4H-SiC, N<sub>C</sub>–Ti<sub>Si</sub> complex, most favourable atomic arrangement for each defect charge; hybrid DFT (HSE06) (remark: not checked against measurements); transition level above the valence band top at a hydrostatic volume change of -1.5% (+1/0): 2.226 eV; transition level above the valence band top at a hydrostatic volume change of +1.5% (+1/0): 2.143 eV; transition level above the valence band top at -2% biaxial strain in the (001) plane (+1/0): 2.238 eV; transition level above the valence band top at +2% biaxial strain in the (001) plane (+1/0): 1.964 eV; transition level above the valence band top at -1% strain under uniaxial stress along [100] in the most favourable orientation (+1/0): 2.162 eV; transition level above the valence band top at +1% strain under uniaxial stress along [100] in the most favourable orientation (+1/0): 2.127 eV